Calculated properties

Task: estimate the G₀W₀@r²SCAN (with r²SCAN's spin-orbit coupling added) result for HgGaGeSi4As3 (P1).
Answer: computed G0W0+SOC direct band gap 1.62 eV and computed difference between the direct and fundamental band gaps (G0W0+SOC) 0.30 eV

Q: What does G₀W₀@r²SCAN (with r²SCAN's spin-orbit coupling added) give for BiAsO3 (P2_1/c)?
A: The computed G0W0+SOC direct band gap is 4.51 eV and the computed difference between the direct and fundamental band gaps (G0W0+SOC) is 0.21 eV.